BiAuSe2 in R-3m was studied in r²SCAN+rVV10, where its formation energy per atom equals -0.1 eV per atom.

Rb2KVO4 in P21/m was studied in r²SCAN, where its formation energy per atom equals -2.4 eV per atom.